r2SCAN gives tetragonal UIr<sub>2</sub>Si<sub>2</sub> (P4/nmm) (remark: not the ground state) a magnetic moment per atom of 0.46 μB per atom.

AM05 gives a neutral vacancy on the Sc sublattice (V<sub>Sc</sub>) in cubic ScAgZn<sub>2</sub> (Fm-3m) (supercell size: 32 atoms) a near-Fermi-level density of states (DOS, window half-width ≈ 0.4 eV) of 0.440 states/eV per atom.

HISS+SOC gives a slab model of the (110) surface of Ba<sub>2</sub>CaTeO<sub>6</sub> (thickness: approx. 12 Å) a calculated minimum vertical band gap of 4.604 eV.

revPBE0 predicts that rhombohedral NaTbS<sub>2</sub> (R-3m) has a calculated energy separation between the highest filled and lowest empty states of 3.744 eV and a highest spin magnetic moment among all atomic sites of 5.894 μ_B.

LDA predicts that a Pd atom occupying a Ti lattice site (Pd<sub>Ti</sub>) in orthorhombic HfTiO<sub>4</sub> (Pnc2) (on 1 of 4 sublattice sites) (remark: doubtful: it includes the strain energy of another functional's geometry) has an energy of substitution of 8.65 eV.

r2SCAN gives a N atom occupying a S lattice site (N<sub>S</sub>) (site 2 of 3) in trigonal Cd<sub>2</sub>STe (P3m1) (on 1 of 9 sublattice sites) an energy of substitution of 3.79 eV.

HSE06 predicts that orthorhombic YScSb<sub>2</sub>(100) (Pmmn) (8.4 Å thick film) (remark: doubtful: it includes the strain energy of another functional's geometry) has an E<sub>surf</sub> of 1.10 J/m^2.

HSE06 gives the (11-20) surface of RbScS2 (R-3m) (7.6 Å film) an E<sub>surf</sub> of 0.45 J/m^2.

r2SCAN predicts that monoclinic BaCuCrTe<sub>3</sub> (P2<sub>1</sub>/m) has a magnetic moment per atom of 0.50 μB per atom.

HSE06 predicts that a neutral O interstitial (O<sub>i</sub>) in cubic Ba<sub>2</sub>ScFeO<sub>6</sub> (Fm-3m) (40-atom supercell, referenced to the pure elements) (remark: not the ground state; doubtful: it includes the strain energy of another functional's geometry) has a defect formation enthalpy ΔH<sub>f</sub> of 2.05 eV.

r2SCAN predicts that a neutral vacancy on the Sr sublattice (V<sub>Sr</sub>) in trigonal BaSrAg<sub>2</sub>Zn<sub>2</sub> (P-3m1) (supercell size: 24 atoms) has a near-Fermi-level density of states (DOS, window half-width ≈ 0.4 eV) of 0.620 states/eV per atom.

PET-MAD-S 1.6 (machine-learned potential) gives a Pt atom occupying an Au lattice site (Pt<sub>Au</sub>) (next to 6 Bi and 2 Cu) in trigonal Au<sub>2</sub>Cu<sub>4</sub>Sn<sub>3</sub>Bi<sub>3</sub> (P3m1) (on 1 of 6 sublattice sites) an energy of substitution of -0.74 eV.

HSE06 gives a Bi atom occupying a Te lattice site (Bi<sub>Te</sub>) (next to 1 La, 3 Na and 2 Sb) in monoclinic Na<sub>2</sub>LaSbTe<sub>4</sub> (P2/m) (on 1 of 16 sublattice sites) a calculated maximum gap around the Fermi energy of 0.837 eV, a calculated energy separation between the highest filled and lowest empty states of 0.358 eV, a total spin moment m<sub>s</sub> of the cell of 1 μ_B and a highest spin magnetic moment among all atomic sites of 0.351 μ_B.

LDA gives a F atom occupying a Cl lattice site (F<sub>Cl</sub>) (site 2 of 2) in rhombohedral Na<sub>2</sub>AgPbCl<sub>6</sub> (R3) (on 1 of 24 sublattice sites) (remark: doubtful: it includes the strain energy of another functional's geometry) an energy of substitution of -1.24 eV.

PBEsol predicts that rhombohedral Ba<sub>3</sub>Au<sub>2</sub>In<sub>7</sub> (R-3m) has an elastic constant C<sub>33</sub> of 81.90 GPa, an elastic constant C<sub>44</sub> of 29.47 GPa and a ν<sub>H</sub> of 0.270.

LDA gives GaAlSSe2 (Cc) (remark: doubtful: it includes the strain energy of another functional's geometry) an enthalpy of formation of -0.76 eV atom⁻¹.